DFT results

hybrid DFT (HSE06) predicts that ε-InAu3 (+2.25% equibiaxial strain in (001)) has a density of states within about 0.2 eV of the Fermi energy of 0.271 states/eV per atom.

DFT-PBEsol predicts that IrBa2O4 (space group I4/mmm) (+0.8% equibiaxial strain in (100)) has a density of states within about 0.2 eV of the Fermi energy of 0.513 states/eV per atom, a ΔE vs. the undeformed cell of 1.193 meV/atom and an average of the two in-plane principal stresses (tension taken as positive) of 1.567 GPa.